At the PBEsol level, 4H-ZnS (space group P6₃mc, hexagonal) (uniaxially strained by +1% along [0001]) shows an a of 3.777 Å, a lattice parameter c of 12.52 Å, a ρ_calc of 4.184 g/cc, a ⟨d_NN⟩ of 2.323 Å, a shortest Zn nearest-neighbour distance of 2.322 Å and a maximum first-shell Zn–neighbour separation r_max of 2.334 Å. In the lab, unstrained ZnS (4H, P63mc) shows a = 3.81, c = 12.45 Å. In the lab, unstrained ZnS (α, P63mc) shows a density of 3.98 g/cm³ (300 K). According to PBEsol, GaAlCuY (space group Cmc2₁, orthorhombic) has a cell volume per atom of 17.4 Å³ per atom. According to HSE06, Sn₂Sr₂SeS₃ (space group I4/mmm, tetragonal) has a computed minimum direct band gap of 0.326 eV. According to PBEsol, AgZrLaN (space group Cmcm, orthorhombic) (biaxial ε_∥ = -1%, (100) plane) has a cell volume per atom of 18.7 Å³ per atom.